Calculated properties

Task: estimate the PBEsol on HSE06 geometries result for Al-site Ti complexed with N-site S in aluminium nitride (charge 0, spin 1, about C3v symmetry, nucleus: Al with 4 N at 1.84 to 1.91 Å, 3.19 Å from the atom with the most spin, mean of 6 alike) (remark: the isotropic part lacks core polarization).
Answer: isotropic ²⁷Al hyperfine coupling a 3.28 MHz and axial ²⁷Al hyperfine coupling b (A∥ = a + 2b) 0.46 MHz

Q: What does r²SCAN on HSE06 geometries give for H in an interstitial position complexed with Al-site Zr in sapphire (aluminum(III) oxide) (charge -1, spin 1/2, about C1 symmetry, nucleus: Al with 6 O at 1.85 to 2.01 Å, 3.44 Å from the atom with the most spin) (remark: the isotropic part lacks core polarization)?
A: The isotropic ²⁷Al hyperfine coupling a is 16.7 MHz and the axial ²⁷Al hyperfine coupling b (A∥ = a + 2b) is 0.90 MHz.